Formula; Space group; Case; Functional; Depth of the deepest Sb vacancy level from the nearest band edge (HSE06) [eV]
LiBaSb; P63/mmc; Sb vacancy (VSb); the study of a defect in HSE06 (in r2SCAN+rVV10's lattice); 0.40